{"formula": "3C-CSi", "sg": "No. 216", "case": "Mg in an interstitial position (Mg_i), charge +2, no free-carrier scattering, 1e20 defects/cm³", "xc": "PBEsol (partly with r2SCAN force constants) + T-matrix and Boltzmann transport", "remark": "the same calculation in r2SCAN missed its lab check on dopants that give free carriers; the defect's scattering is probably a little low; may not be converged in the phonon mesh", "lattice thermal conductivity at 200 K [W/(m K)]": 411, "lattice thermal conductivity at 400 K [W/(m K)]": 191, "lattice thermal conductivity at 600 K [W/(m K)]": 129}
{"formula": "AsGa", "case": "H substitutional on As (HAs), charge +2, H relaxed off the site, no free-carrier scattering, 1e20 defects/cm³", "xc": "PBEsol (partly with r2SCAN force constants) + T-matrix and Boltzmann transport", "remark": "the same calculation in r2SCAN missed its lab check on dopants that give free carriers; the defect's scattering is probably a little low; rough, as an atom is too loosely held to be harmonic", "lattice thermal conductivity at 200 K [W/(m K)]": 13.8, "lattice thermal conductivity at 400 K [W/(m K)]": 8.95, "lattice thermal conductivity at 600 K [W/(m K)]": 6.76}
{"formula": "AlN", "case": "Cl substitutional on N (ClN), charge +2, no free-carrier scattering, 1e20 defects/cm³, averaged over directions", "xc": "PBEsol (partly with r2SCAN force constants) + T-matrix and Boltzmann transport", "remark": "the same calculation in r2SCAN missed its lab check on dopants that give free carriers; the defect's scattering is probably a little low", "lattice thermal conductivity at 200 K [W/(m K)]": 237, "lattice thermal conductivity at 400 K [W/(m K)]": 113, "lattice thermal conductivity at 600 K [W/(m K)]": 78.7}
{"formula": "GaInO4Zn", "sg": "No. 160", "case": "As substitutional on In (AsIn), ordered model, neutral, 1e20 defects/cm³, averaged over directions", "xc": "HSE06 (partly with r2SCAN force constants) + T-matrix and Boltzmann transport", "remark": "the same calculation in r2SCAN missed its lab check; the real, disordered material conducts heat much less well", "lattice thermal conductivity at 200 K [W/(m K)]": 34.6, "lattice thermal conductivity at 400 K [W/(m K)]": 15.5, "lattice thermal conductivity at 600 K [W/(m K)]": 10.1}
{"formula": "InP", "case": "Ta substitutional on In (TaIn), neutral, 2 unpaired electrons, 1e20 defects/cm³", "xc": "r2SCAN + T-matrix and Boltzmann transport", "remark": "this method missed its lab check; leaves out scattering by the defect's spin or reorientation", "lattice thermal conductivity at 200 K [W/(m K)]": 59.1, "lattice thermal conductivity at 400 K [W/(m K)]": 30.7, "lattice thermal conductivity at 600 K [W/(m K)]": 19.4}